First-principles data

Compound, Symmetry, System, Theory, Remark, Surface energy σ [J m-2]
Zr6C5O, C2/m, "(010) surface, 14.8 Å film", TM, doubtful: it includes the strain energy of another functional's geometry, 4.0
InSnBi intermetallic, No. 216, "(110) slab, 7.8 Å thick", DFT (PBEsol), -, 0.3
Sc₅SbSe₅, No. 12, "(100) slab, 17.3 Å thick", TM, doubtful: it includes the strain energy of another functional's geometry, 1.4
NaSO₂, No. 13, "(001) slab, 5.8 Å thick", DFT (r2SCAN), doubtful: it includes the strain energy of another functional's geometry, 0.2
Zr₂Al₃ intermetallic, No. 43, "(100) slab, 9.6 Å thick", DFT (PBEsol), -, 1.9
Ba₆IrPt intermetallic, No. 148, "(101̄0) slab, 11.0 Å thick", DFT (r2SCAN), -, 0.3
SrRhNiGa₂ intermetallic, No. 119, "(100) slab, 8.2 Å thick", DFT (PBEsol), -, 1.3
MoZn3, Pm-3m, "(111) surface, 11.0 Å film", MS1, doubtful: it includes the strain energy of another functional's geometry, 2.0
Y2Sc2CSn2, I4/mmm, "(100) surface, 11.2 Å film", DFT (PBEsol), -, 1.5
YAg2GaAl, P4/nmm, "(100) surface, 4.1 Å film", DFT (r2SCAN), -, 1.2
AgRbH₂Br₄, No. 23, "(010) slab, 12.1 Å thick", DFT (PBEsol), "doubtful: the cells may differ in a second way, such as a distortion that only some of them made, so their differences needn't come from the stated change", 0.1
HgSe (mercuric selenide), No. 59, "(100) slab, 10.8 Å thick", PET-OMat-S (machine-learned potential), -, 0.1
Rh3Al, I4/mmm, "(100) surface, 7.6 Å film", DFT (r2SCAN), -, 2.4
SrCa₂Te₃ (strontium calcium telluride), No. 71, "(001) slab, 6.8 Å thick", DFT (LDA), -, 0.8
RuP₃ (ruthenium phosphide), No. 2, "(001) slab, 10.9 Å thick", DFT (PBEsol), -, 1.9
La₂ZnRhO₆ (lanthanum zinc rhodium oxide), No. 14, "(010) slab, 11.3 Å thick", PET-OMat-S (machine-learned potential), -, 1.1
Fe₃Al₂ intermetallic, No. 43, "(010) slab, 9.2 Å thick", HISS, doubtful: it includes the strain energy of another functional's geometry, 1.8
Pd₄Al intermetallic, No. 198, "(001) slab, 9.9 Å thick", DFT (r2SCAN), -, 1.7
K₂PtAs₂ (potassium platinum arsenide), No. 63, "(100) slab, 9.5 Å thick", DFT (r2SCAN), -, 0.4
ZrTi₅C₆ (zirconium titanium carbide), No. 12, "(010) slab, 4.6 Å thick", DFT (LDA), doubtful: it includes the strain energy of another functional's geometry, 4.2
SrCuPtGe₂ (strontium copper platinum germanide), No. 119, "(100) slab, 6.4 Å thick", DFT (r2SCAN), -, 1.0
LuIrSn intermetallic, No. 189, "(101̄0) slab, 6.4 Å thick", DFT (PBEsol), -, 1.6
RuCo₅Ni intermetallic, No. 160, "(112̄0) slab, 5.0 Å thick", DFT (r2SCAN), -, 2.5
Ag2Al, Cm, "(010) surface, 7.3 Å film", DFT (PBEsol), -, 1.2